First-principles data

A neutral Ga-on-Sc antisite in Sc3PtGa5 (#189) (cell size N_atoms = 27) was studied in r²SCAN+SOC, where its electronic DOS in a window of about ±0.4 eV centered on the Fermi energy equals 0.261 states/eV per atom.
Within PBEsol, YSc2Te4 (#12) (remark: without LO-TO splitting) is found to have a top zone-centre optical mode of 254 1/cm.
Within HISS, Ta3IrRh2 (#123) is found to have an electronic DOS in a window of about ±0.2 eV centered on the Fermi energy of 0.625 states/eV per atom.
Within r²SCAN, the (001) surface of CsAlSe2 (C2/c) (16.6 Å film) is found to have a surface formation energy of 0.46 J m⁻².